First-principles data

DFT (LDA) predicts that Ta2RuCo intermetallic [P4/mmm] (remark: doubtful: it includes the strain energy of another functional's geometry) has a formation energy of -0.19 eV/atom.
PET-OMat-S (machine-learned potential) gives gadolinium iron cobalt silicide (Gd4Fe3CoSi4) [I-42m] a formation energy of -0.65 eV/atom.
RPA@r2SCAN gives Hf2MoPb intermetallic [P4/mmm] a formation energy of -0.11 eV/atom.
N12 predicts that scandium copper aluminum germanide (ScCuAl4Ge2) [R-3m] (remark: doubtful: it includes the strain energy of another functional's geometry) has a formation energy of -0.23 eV/atom.
DFT-PBEsol gives calcium vanadium selenide (CaV2Se4) [C2/m] a formation energy of -1.05 eV/atom.
DFT-r2SCAN predicts that dysprosium rhenium platinum silicide (Dy2RePt3Si4) [P-4m2] has a formation energy of -1.04 eV/atom.
DFT-PBEsol predicts that V2Co3Ni intermetallic [C2] has a formation energy of -0.14 eV/atom.
vdW-DF-C09 predicts that Pb4Cd2I11Br [Pm] (remark: doubtful: it includes the strain energy of another functional's geometry) has a formation energy of -1.07 eV/atom.
SCAN+rVV10 predicts that Zn3Be3SeTe5 [P3m1] has a formation energy of -0.47 eV/atom.
r2SCAN+rVV10 predicts that NbMo2PtTe8 [P2/m] has a formation energy of -0.18 eV/atom.
rSCAN predicts that NaCu7O4 [C2/m] (remark: doubtful: it includes the strain energy of another functional's geometry) has a formation energy of -0.63 eV/atom.
HSE06+D3(BJ) gives manganese platinum oxide (MnPtO4) [C2/m] (remark: doubtful: it includes the strain energy of another functional's geometry) a formation energy of -0.96 eV/atom.
MS-PBEl predicts that lead cadmium telluride (Pb2CdTe3) [I4/mmm] (remark: doubtful: it includes the strain energy of another functional's geometry) has a formation energy of -0.32 eV/atom.
SevenNet-0 (machine-learned potential) predicts that Cd2GePbP4 [I-4] has a formation energy of 0.03 eV/atom.
DFT-PBEsol predicts that Hf4TiMo intermetallic [Amm2] has a formation energy of 0.03 eV/atom.
AM05 predicts that strontium manganese niobium oxide (Sr2MnNbO6) [I4/m] (remark: doubtful: it includes the strain energy of another functional's geometry) has a formation energy of -2.61 eV/atom.
DFT-PBEsol predicts that Ru3Ti3GeSi2 [P-62m] has a formation energy of -0.77 eV/atom.
vdW-DF2 predicts that barium calcium tin oxide (Ba3CaSn2O9) [P-3m1] has a formation energy of -2.47 eV/atom.
DFT (LDA) gives HfTiAg3 intermetallic [P4mm] (remark: doubtful: it includes the strain energy of another functional's geometry) a formation energy of -0.07 eV/atom.
OFR2 predicts that LaCu3Sb2 [P-3m1] (remark: doubtful: it includes the strain energy of another functional's geometry) has a formation energy of -0.41 eV/atom.
DFT-PBEsol predicts that Mn4FeRu3Ni4Sn4 [P-43m] has a formation energy of -0.05 eV/atom.
MACE-MPA-0 (machine-learned potential) predicts that Ca2BiNbO6 [C2/m] has a formation energy of -2.57 eV/atom.
SevenNet-0 (machine-learned potential) predicts that hafnium iron germanide (HfFe2Ge) [Fm-3m] has a formation energy of -0.40 eV/atom.
SG4 gives BaPdZn3 intermetallic [Pm-3m] a formation energy of -0.24 eV/atom.